transition-state theory on optB88-vdW//r2SCAN+rVV10 run on NH2/NH-terminated amorphous Si3N4 (4.3 NH2/nm², 4.3 NH/nm²), reaction N-H* + HfCl4 → N-HfCl3* + HCl at a full inhibitor layer of methanesulfonic acid (bound by MeSO3H + NH2* → CH3SO3* + NH3; 3.4 per nm²), 1.16 nm² supercell, gas pressure 10 Pa (remark: not checked against measurements; its edge-sharing tetrahedra may be unusually reactive; one patch of a glass that a learned potential made; the slab has a lower form; with estimated vibrations) finished: log k (base 10, k in s⁻¹) for the surface reaction from the adsorbed state at 250 °C = -9.6
r2SCAN+rVV10 run on Sc-substituted polar orthorhombic HfO2 with Sc on 6.25% of cation sites, having compensating vacancies on 1.56% and uncompensated vacancies on 1.56% of its O sites, zero stress, one Hf30Sc2O62 special quasirandom structure (SQS) (remark: not checked against measurements) finished: one third of the trace of the static dielectric tensor at fixed strain = 20.9, average ion-clamped dielectric constant ε∞ = 4.87, long-axis (a) static dielectric constant, strain-clamped = 18.6, ε22^S (static) = 22.3, static dielectric constant parallel to the polarization axis c at constant strain = 21.9
PBE0-D3(BJ) run on gas-phase reaction Zr(NMe2)3(O2CH) → ZrH(NMe2)3 + CO2 (remark: not checked against measurements) finished: molar enthalpy of reaction, Δ_rH_m, at 298 K = 180.6 kJ/mol, reaction entropy at 298 K and 1 bar = 140 J/(mol K)
r2SCAN-D4//ωB97X-D3(BJ) run on gas-phase dissociative ionization e⁻ + ZnEtCl → ZnEt⁺ + Cl + 2 e⁻ (remark: not checked against measurements) finished: thermodynamic threshold (T = 0 K) = 11.70 eV
r2SCAN+rVV10 run on bare Ru(0001) surface, surface Ru atom (bonded to 9 Ru, and to N of the adsorbate; 0.1 Å above the adsorbate-free surface's top heavy atom) beside intact adsorbed trimethyl(pyrrolidino)silane, adsorption density 0.99 nm⁻² finished: shortest Ru-Ru bond distance = 2.64 Å, Ru-Ru bond length (max) = 2.75 Å, bond length between surface Ru and adsorbate N = 2.41 Å
optB88-vdW//rev-vdW-DF2 run on H2 on Cp-precovered Mo(110) (1.7 Cp/nm²), slab area 1.75 × 10⁻¹⁴ cm² per cell (remark: the same calculation in rev-vdW-DF2 missed its lab check on clean surfaces; it may split as it lands; the clean surface's cell may differ in width) finished: adsorption energy penalty vs. the clean surface (positive = weaker binding) = 0.03 eV
DFT (r2SCAN) run on P-doped 4H-SiC (P6₃mc, 3.0×10²¹ cm⁻³, 6.25% of Si sites substituted), r2SCAN cell dimensions of the dopant-free crystal, periodic neutral dopants, k site 4-fold coordinated by C, local point group 3m, spin-orbit effects excluded (remark: not checked against measurements; another form is close in energy, and other methods may prefer it; the Fermi level is uncertain) finished: Fermi level position with respect to the conduction band edge (EF − Ec) = 0.409 eV
DFT (r2SCAN) run on P42/nmc tetragonal ZrO2:N (3.12% of anion sites) with charge-compensating V_O (1.56% of O sites), clamping: polar-phase (111) plane at -2% biaxial strain, orientation: lowest in energy for this phase, cell: Zr32O61N2 (remark: not checked against measurements; the tetragonal cell is distorted, and is tetragonal only on average) finished: average ion-clamped dielectric constant ε∞ = 5.16
transition-state theory on rev-vdW-DF2//r2SCAN+rVV10 run on adsorbate-free (010) face of NiSi (Miller indices referred to the Pnma cell with b shortest), HfCl4 adsorbed on a full inhibitor layer of butanethiol (bound by BuSH → C4H9S* + H*; 4.4 per nm²), 1.13 nm² supercell, gas pressure 10 Pa (remark: not checked against measurements; the slab has a lower form; with estimated vibrations) finished: log10 θeq of the intact molecule at 250 °C, neglecting reactions = -8.2
hybrid DFT (HSE06) run on AgBa (#62), r2SCAN-relaxed structure, b < c < a finished: ballistic conductance per unit area across the (111) plane = 0.281 ×10¹⁵ S/m²
r2SCAN+rVV10 run on initially bare wurtzite ZnO(10-10), after adsorbing 4.5 HCl per nm², 1.34 nm² cell finished: mean Bader charge before modification of surface Zn bonded to 1 Cl of the added atoms = 1.24 e, mean Bader charge of surface Zn bonded to 1 added Cl, after modification = 1.26 e, avg. Zn-O back bond length, surface before modification, intact bonds, surface Zn with 1 added Cl = 1.888 Å, mean d(Zn–O) of intact back bonds, post-modification, surface Zn with 1 added Cl = 1.994 Å
DFT (r2SCAN) run on N_O defect in a-Ga-Zn-O (Ga/Zn = 1/5), charge 0, with N bonded to Ga at 1.91 Å, Zn at 1.97 Å, Zn at 1.99 Å, Zn at 2.17 Å (remark: a learned potential made the glass) finished: AIM charge q(N) of that atom = -1.25 e
DFT (r2SCAN) run on Ti on Zn's site with added H near the interface of amorphous Al2O3 on amorphous InGaZn4O7, 2.3 Å into the amorphous InGaZn4O7 from interface 1 (remark: one site in one model; includes a wider rearrangement of the stack; not checked against measurements) finished: ΔE_pass relative to H2 molecules, EF at mid-gap of a-InGaZn4O7 (negative = exothermic) = -0.90 eV
ωB97M-V//ωB97X-D3(BJ) run on the gas-phase dissociative electron attachment e⁻ + C6HF5 → C6F5 + H⁻, parent molecule: pentafluorobenzene (remark: not checked against measurements) finished: thermodynamic threshold (T = 0 K) = 4.34 eV
ωB97M-V//ωB97X-D3(BJ) run on CrOCl(NH2) + O channel of gas-phase CrO2Cl(NH2) dissociation (remark: not checked against measurements; unsure, as CCSD(T) disagrees; the double hybrid and the other functionals disagree) finished: dissociation energy at 0 K = 3.91 eV
r2SCAN+rVV10 run on Si-doped t-Hf0.5Zr0.5O2 (P42/nmc, 6.25% Si on cation sites), in-plane cell vectors of the polar phase's (001) plane scaled by -1% biaxial strain, own orientation of lowest energy, one special quasi-random Hf15Zr15Si2O64 cell (remark: this method missed its lab check; the monoclinic phase is strongly distorted; the tetragonal cell is distorted, and is tetragonal only on average) finished: relative phase energy with the monoclinic film taken as zero = -13.4 meV per formula unit
r2SCAN + one-dimensional multiphonon theory with HSE06 coupling run on monoclinic HfO2 (P21/c), Sr on Hf's site next to interstitial H, net spin 1 μB at charge -2 and 0 μB at charge -3 (remark: one charge is never the lowest (negative U); the pair isn't bound at some charges; one vibration describes it poorly; the host also self-traps holes; from an extrapolated curve; other routes probably dominate; near or past the s-wave limit, so it only shows fast capture; depends on where the coupling is taken; such values missed their lab check badly, and real capture can be far faster) finished: hole capture cross-section σp at 300 K via direct multiphonon emission, defect charge q = -3 before capture = 1.3e-13 cm²
ωB97M-V//ωB97X-D3(BJ) run on gas-phase dissociation Pd(allyl)(NH2)⁺ → Pd(NH2)⁺ + allyl (remark: not checked against measurements; unsure, as CCSD(T) disagrees) finished: dissociation energy at 0 K = 2.91 eV
HSE06-D3(BJ)//r2SCAN+rVV10 run on OH-terminated amorphous TiO2 (4.1 OH nm⁻²), reaction O-[C6H11]* + HfCl4 → O-HfCl3* + [C6H11]Cl at a full inhibitor layer of 3-hexyne (bound by hexyne + H* → C6H11*; 2.7 per nm²), less one molecule per cell,, 1.46 nm² of surface per supercell (remark: not checked against measurements; one patch of a glass that a learned potential made; the separated products may be too high) finished: ΔEr for non-interacting reactants going to non-interacting products = -0.21 eV
LAK + Landauer transport run on L12 Al3Sc Σ5 (210)[001] STGB containing Zn substituted for Al, solute coverage 2.68 atoms/nm² (remark: the same calculation in r2SCAN missed its lab check on pure metals' clean boundaries; may not be converged) finished: excess specific resistance relative to the clean boundary = 0.34 fΩ m², specific resistance (resistance × area) = 1.91 fΩ m², average reflection probability R = 52.3 %, Landauer conductance per unit area = 0.2742 ×10¹⁵ S/m²
harmonic transition-state theory on RPBE//rev-vdW-DF2 run on SiBr3Cl* → SiBr3* + Cl* on the Si-terminated tetragonal MoSi2(112) surface finished: log10 kb (s⁻¹ per site, unit coverages) at 300 °C = -5.6, log10 of the reaction probability per gas-surface collision at 300 °C = -12.2
scalar-relativistic Hartree-Fock run on isolated neutral Mg–Cu atom pair, lowest-lying state found, central collision (b = 0), energy in the centre-of-mass frame (remark: not checked against measurements) finished: closest-approach distance at 1 eV = 2.055 Å, closest-approach distance at 3 eV = 1.759 Å, closest-approach distance at 10 eV = 1.413 Å, closest-approach distance at 30 eV = 1.134 Å, closest-approach distance at 100 eV = 0.877 Å, closest-approach distance at 300 eV = 0.656 Å
HSE06 on r2SCAN geometries run on amorphous InGaZnO4 generated with a cooling rate of 270 K/ps, Zn atom (bonded to 5 O; to 4 O without the defect; 2.45 Å from the defect) at interstitial H (charge -1; as a hydroxyl; nearest metals Zn at 2.4 Å, Zn at 2.4 Å, In at 2.5 Å, Ga at 2.6 Å and In at 2.6 Å) (remark: such values missed their lab check; a learned potential made the glass; metals trap two of the electrons, and in HSE06 such forms are almost never as stable as charge +1) finished: ⁶⁷Zn quadrupolar coupling constant C_Q = -17.6 MHz
ωB97X-D3(BJ) run on gaseous SnMe2(NH2)2, name: diamidodimethyltin finished: Hirshfeld partial charge on tin = 0.60 e, Hirshfeld partial charge on each Me ligand = -0.09 e, net Hirshfeld charge per NH₂ group = -0.21 e